Calculated properties

| Compound | Space group | System | Functional | Result |
|---|---|---|---|---|
| CMo2Zn | R-3m | - | r2SCAN+SOC | volume 13.3 Å³/atom |
| Ge3NbO8 | Cmmm | at the lattice parameters of Hf3NbO8 | PBEsol+DMFT | largest lasting moment of a d shell in the paramagnet 0.118 μB; largest instantaneous moment of a d shell 1.376 μB; mass enhancement of the quasiparticles 1.056 |
| O6Pb2SnTi | P4mm | - | PBEsol | formation energy -1.95 eV/atom |
| Ni4Rh | I4/mmm | under biaxial strain of -1% in the (001) plane | PBEsol+DMFT | largest lasting moment of a d shell in the paramagnet 0.321 μB; largest instantaneous moment of a d shell 1.269 μB; mass enhancement of the quasiparticles 2.033 |